When Nb3Al8(100) (space group C2/m, No. 12) (13.8-Å-thick slab) is calculated with vdW-DF2, the density of states N(E) averaged over approximately EF ± 0.2 eV is 0.392 states/eV per atom.

We ran HSE03+SOC on NiSbAs (space group Pmn2_1, No. 31) and found that its density of states N(E) averaged over approximately EF ± 0.2 eV is 0.340 states/eV per atom.

We ran DFT-HSE06 on MgScGa (space group P-62m) and found that its density of states N(E) averaged over approximately EF ± 0.2 eV is 0.142 states/eV per atom.

We ran DFT-PBEsol on NbAuAl(110) (space group I4mm, No. 107) (8.4-Å-thick slab) and found that its density of states N(E) averaged over approximately EF ± 0.2 eV is 0.565 states/eV per atom.

We ran HSEsol on TiAu2Zn2(010) (space group Cmcm, No. 63) (8.6-Å-thick slab) and found that its density of states N(E) averaged over approximately EF ± 0.2 eV is 0.512 states/eV per atom.

We ran HSEsol on the (010) surface of Co2PtNi3 (space group Amm2) (5.1 Å film) (remark: doubtful: the run may have ended in a false, metastable or unconverged electronic or spin state) and found that its density of states N(E) averaged over approximately EF ± 0.2 eV is 0.221 states/eV per atom, its near-EF spin polarization is 15.46 % and its maximum local spin moment is 2.330 μB.

When Ni5Si2(010) (space group Cccm, No. 66) (11.0-Å-thick slab) is calculated with HSE03, the density of states N(E) averaged over approximately EF ± 0.2 eV is 0.418 states/eV per atom.

We ran MS-B86bl on a sheet of SnTaVS6 (space group Cm) (2 layers) (remark: doubtful: the average over energy may be far from the value at the Fermi level itself, and can even change the other way) and found that its density of states N(E) averaged over approximately EF ± 0.2 eV is 0.136 states/eV per atom.

We ran rVV10 on a sheet of SnSb3Te6 (space group Cm) (2 layers) and found that its density of states N(E) averaged over approximately EF ± 0.2 eV is 0.423 states/eV per atom.

We ran DFT-r2SCAN on the (110) surface of Fe3AlSi2 (space group P4/mmm) (3.9 Å film) and found that its density of states N(E) averaged over approximately EF ± 0.2 eV is 0.649 states/eV per atom, its near-EF spin polarization is -49.21 % and its maximum local spin moment is 2.512 μB.

When Ir2CoAl4 (space group R-3m) is calculated with optB86b-vdW, the density of states N(E) averaged over approximately EF ± 0.2 eV is 0.536 states/eV per atom.

We ran DFT-PBEsol on the (100) surface of DyNi2P2 (space group I4/mmm) (3.8 Å film) (remark: doubtful) and found that its density of states N(E) averaged over approximately EF ± 0.2 eV is 1.829 states/eV per atom.